PBEsol+DMFT run on Mg2Mn5STe6 [R3m], on the lattice of Mg2Zn5STe6 finished: largest lasting moment of a d shell in the paramagnet = 4.818 μB, largest instantaneous moment of a d shell = 4.837 μB
r²SCAN+SOC run on Hf-Zr-Pd-Zn compound HfZrPdZn [P4mm, No. 99] finished: formation energy = -0.43 eV per atom
PET-OMat-S (machine-learned potential) run on Fe-Ni-Pt compound FeNiPt8 [P2/m, No. 10] finished: transverse speed of sound in a polycrystal = 1.881 km/s, elastic Debye temperature = 256.1 K
DFT (PBEsol) run on lead tungsten fluoride PbWF6 [R-3, No. 148] finished: volume = 17.8 Å³ per atom
PET-OMat-S (machine-learned potential) run on zirconium nickel boride ZrNiB4 [Cmmm, No. 65] (remark: without LO-TO splitting) finished: highest zone-center phonon = 976 cm⁻¹
r2SCAN meta-GGA run on Cd3HgSb4As4 [R3m], +3% biaxial strain in the (0001) plane finished: lattice constant a = 8.055 Å, lattice constant c = 17.11 Å, density = 6.866 g/cm³, mean distance to the nearest neighbour = 2.855 Å, shortest distance from Cd to its first shell of neighbours = 2.960 Å, longest distance from Cd to its first shell of neighbours = 3.270 Å
PET-OMat-S (machine-learned potential) run on gold titanium arsenide AuTi2As3 [P-4m2, No. 115] finished: elastic constant C11 = 149.3 GPa, elastic constant C12 = 113.2 GPa, elastic constant C13 = 70.44 GPa, elastic constant C33 = 164.3 GPa, elastic constant C44 = -5.07 GPa
SCAN run on Cd3SSe2 [P3m1] finished: volume = 27.4 Å³ per atom
r2SCAN meta-GGA run on trigonal silver fulminate (AgNCO) [R-3, No. 148], P = 8 GPa (remark: without LO-TO splitting) finished: highest zone-center phonon = 2226 cm⁻¹
rev-vdW-DF2 run on MoTiSiGe3 [C2, No. 5] (remark: doubtful: it includes the strain energy of another functional's geometry) finished: formation energy = -0.21 eV per atom
r²SCAN+SOC run on ordered Al0.25In0.75Se [Pm-3m, No. 221] finished: density of states within about 0.4 eV of the Fermi level = 0.440 states/eV per atom
HSE06 hybrid DFT run on defect stannite cadmium indium telluride finished: calculated smallest direct gap = 1.331 eV; vs experiment: CdIn2Te4 (I-4): smallest direct gap 1.25 eV
rVV10 run on Hf2NbSe2Te4 [P3m1, No. 156] finished: elastic constant C33 = 45.27 GPa, elastic constant C44 = 13.84 GPa, Poisson's ratio (Hill average) = 0.228
rVV10 run on ScBi3Se4Te2 [Cm, No. 8] finished: formation energy = -0.59 eV per atom
DFT-LDA run on Zr3S2Se4 [P3m1] finished: formation energy = -1.52 eV per atom
DFT-LDA run on Ba4Nb2O9 [P63/m] (remark: doubtful: it includes the strain energy of another functional's geometry) finished: formation energy = -3.21 eV per atom